{"formula": "SrPd2Si2", "sg": "No. 129", "xc": "PET-MAD-S 1.6 (machine-learned potential)", "bulk modulus [GPa]": 98}
{"formula": "ZrV2N", "sg": "No. 129", "xc": "r²SCAN", "bulk modulus [GPa]": 217}
{"formula": "YSc2GaC", "sg": "No. 123", "case": "lattice parameters set to YSc2AlC values", "xc": "MACE-MPA-0 (machine-learned potential)", "bulk modulus [GPa]": 90}
{"formula": "ordered W0.5Mo0.5O3", "sg": "No. 129", "xc": "PET-OMAD-S (machine-learned potential)", "bulk modulus [GPa]": 141}
{"formula": "FeCu3Ni3", "sg": "No. 160", "xc": "EAM (force field)", "bulk modulus [GPa]": 141}
{"formula": "ZrCdAl2", "sg": "No. 123", "case": "lattice parameters set to ZrGaAl2 values", "xc": "vdW-DF2", "bulk modulus [GPa]": 114}
{"formula": "AlPd6Te", "sg": "No. 123", "xc": "PBEsol", "bulk modulus [GPa]": 175}
{"formula": "TiRhCo2", "sg": "No. 123", "xc": "PBEsol", "bulk modulus [GPa]": 246}